DFT results

r2SCAN shifted to the HSE06 gap gives KSb4F13 (I-4) a refractive index extrapolated to infinite wavelength of 1.64, an optical dielectric constant of 2.69, an optical constant n at 589 nm of 1.66, an optical birefringence (λ → ∞) of 0.028, a birefringence at 589 nm of 0.031 and an Abbe number of 40.